Computed values

Task: estimate the r²SCAN result for Mn₃Al₄ (C2/m).
Answer: Mn-3d N(EF) per eV per Mn atom 0.74 and Al-3p N(EF) per eV per Al atom 0.24

Task: estimate the r²SCAN result for BaIrCuAl₅ (Imm2).
Answer: Ba-5d N(EF) per eV per Ba atom 0.31, Ir-5d N(EF) per eV per Ir atom 0.33, Cu-3d N(EF) per eV per Cu atom 0.050 and Al-3p N(EF) per eV per Al atom 0.22

Q: What does r²SCAN give for Cu₂HgSnTeS₃ (Cm)?
A: The Cu-3d N(EF) per eV per Cu atom is 0.008, the Hg-5d N(EF) per eV per Hg atom is 0.00, the Sn-5s N(EF) per eV per Sn atom is 0.00, the Sn-5p N(EF) per eV per Sn atom is 0.00, the Te-5s N(EF) per eV per Te atom is 0.00 and the Te-5p N(EF) per eV per Te atom is 0.010.

Task: estimate the r²SCAN result for Hf₂AuN (Cmcm).
Answer: Hf-5d N(EF) per eV per Hf atom 0.36, Au-5d N(EF) per eV per Au atom 0.049 and N-2p N(EF) per eV per N atom 0.046

Q: What does r²SCAN give for Co6RhIr (P-6m2)?
A: The Co-3d N(EF) per eV per Co atom is 0.71, the Rh-4d N(EF) per eV per Rh atom is 0.37 and the Ir-5d N(EF) per eV per Ir atom is 0.41.

Q: What does r²SCAN give for Sc₆MgTe₂ (P6̄2m)?
A: The Sc-3d N(EF) per eV per Sc atom is 1.07, the Te-5s N(EF) per eV per Te atom is 0.004 and the Te-5p N(EF) per eV per Te atom is 0.037.

Task: estimate the r²SCAN result for Fe₂Co₄Ge₂C (I4/mmm).
Answer: Fe-3d N(EF) per eV per Fe atom 0.30, Co-3d N(EF) per eV per Co atom 0.28, Ge-4s N(EF) per eV per Ge atom 0.027, Ge-4p N(EF) per eV per Ge atom 0.085 and C-2p N(EF) per eV per C atom 0.035

Task: estimate the r²SCAN result for LaCuPb (P63/mmc).
Answer: La-5d N(EF) per eV per La atom 0.29, La-4f N(EF) per eV per La atom 0.026, Cu-3d N(EF) per eV per Cu atom 0.040, Pb-6s N(EF) per eV per Pb atom 0.004 and Pb-6p N(EF) per eV per Pb atom 0.083

Task: estimate the r²SCAN result for Sc₄Au₂ZnGa (R3̄m).
Answer: Sc-3d N(EF) per eV per Sc atom 0.83, Au-5d N(EF) per eV per Au atom 0.15, Zn-3d N(EF) per eV per Zn atom 0.009, Ga-4s N(EF) per eV per Ga atom 0.018 and Ga-4p N(EF) per eV per Ga atom 0.48

Task: estimate the r²SCAN result for Sc8Zn2In (C2/m).
Answer: Sc-3d N(EF) per eV per Sc atom 0.88, Zn-3d N(EF) per eV per Zn atom 0.015, In-5s N(EF) per eV per In atom 0.015 and In-5p N(EF) per eV per In atom 0.35

Q: What does r²SCAN+rVV10 give for Ca₂RhGa (R3m)?
A: The Ca-3d N(EF) per eV per Ca atom is 0.39, the Rh-4d N(EF) per eV per Rh atom is 0.45, the Ga-4s N(EF) per eV per Ga atom is 0.074 and the Ga-4p N(EF) per eV per Ga atom is 0.69.

Q: What does r²SCAN give for PrCuSn (P6₃/mmc)?
A: The Pr-5d N(EF) per eV per Pr atom is 0.49, the Cu-3d N(EF) per eV per Cu atom is 0.063, the Sn-5s N(EF) per eV per Sn atom is 0.004 and the Sn-5p N(EF) per eV per Sn atom is 0.12.